Computed values

r²SCAN predicts that a neutral cobalt-on-hafnium antisite defect in SnCoHf (P6̄2c) (36-atom cell) has an electronic DOS in a window of about ±0.4 eV centered on the Fermi energy of 0.394 states/eV per atom, a DOS spin polarization near EF of -6.35 %, a cell spin magnetic moment of 6.954 Bohr magnetons and a largest on-site spin moment of 2.054 Bohr magnetons.
r²SCAN gives Zr2GaN (R3m) a unit cell dimension a of 3.251 angstrom, a c-axis lattice parameter of 21.17 angstrom, a theoretical density of 6.844 g/cm³, a mean NN distance of 2.428 angstrom and a minimum nearest-neighbour distance of 2.252 angstrom.